At the MACE-MPA-0 (machine-learned potential) level, Sr2TiRuO6 (P4/mbm) shows a formation energy from the elements of -2.61 eV/atom. According to DFT (PBE), eta2-AlCu has a formation energy from the elements of -0.22 eV/atom. Measurements on it find a formation enthalpy of -9.8 kcal/mol (298 K). According to DFT (PBEsol), CdZnSSe (P3m1, #156) has a formation energy from the elements of -0.62 eV/atom. According to WC, SnSi5 (Imm2, #44) (remark: doubtful: it includes the strain energy of another functional's geometry) has a formation energy from the elements of 0.07 eV/atom. At the DFT (PBEsol) level, ZrTaCu2 (P4mm, #99) shows a formation energy from the elements of 0.05 eV/atom. According to DFT (PBE), Ho2Rh6Co6P7 (P-3, #147) has a formation energy from the elements of -0.84 eV/atom. According to r2SCAN meta-GGA, HfV3O8 (Pm, #6) has a formation energy from the elements of -2.81 eV/atom. At the MACE-MPA-0 (machine-learned potential) level, InAlBN3 (P3m1, #156) shows a formation energy from the elements of -0.42 eV/atom. At the rVV10 level, In2CdSnO4 (P4mm) shows a formation energy from the elements of -1.10 eV/atom. According to DFT (PBEsol), ZrPtGe (F-43m, #216) has a formation energy from the elements of -1.03 eV/atom. According to DFT (PBEsol), CoNiGeSi (Pm, #6) has a formation energy from the elements of -0.47 eV/atom. At the AM05 level, VCrN2 (P63/mmc) (remark: doubtful: it includes the strain energy of another functional's geometry) shows a formation energy from the elements of -0.97 eV/atom. According to PW91, ZrNi6Ge3Si3 (P-6m2) (remark: doubtful: it includes the strain energy of another functional's geometry) has a formation energy from the elements of -0.38 eV/atom. At the SevenNet-0 (machine-learned potential) level, PtNiAgCu5 (Pmm2, #25) shows a formation energy from the elements of 0.00 eV/atom. At the DFT (PBE) level, Hf4Al2CN (P-3m1, #164) (remark: doubtful: it includes the strain energy of another functional's geometry) shows a formation energy from the elements of -0.94 eV/atom. At the PBE+D3(BJ) level, Ga7CCl12 (R-3, #148) (remark: doubtful: it includes the strain energy of another functional's geometry) shows a formation energy from the elements of -0.77 eV/atom.